Calculated properties

K<sub>3</sub>Sr<sub>2</sub>Y<sub>3</sub>Se<sub>8</sub> (Pm); r²SCAN+rVV10; cell volume per atom: 29.1 Å³ per atom
MgGeB<sub>2</sub>O<sub>6</sub> (C2/c); DFT-r2SCAN; cell volume per atom: 8.1 Å³ per atom
Li<sub>3</sub>YBi<sub>2</sub> (P-3m1); r²SCAN+rVV10; cell volume per atom: 22.4 Å³ per atom
Li<sub>4</sub>Mg<sub>2</sub>AlSi (R-3m); DFT-HSE06; cell volume per atom: 17.0 Å³ per atom